Q: What does rVV10 give for ordered PbS₀.₅Se₀.₅ (P4/nmm)?
A: The lattice constant a is 4.339 Å, the lattice constant c is 12.29 Å, the density is 7.538 g/cm³, the mean distance to the nearest neighbour is 3.020 Å, the shortest distance from S to its first shell of neighbours is 2.989 Å and the longest distance from S to its first shell of neighbours is 3.068 Å.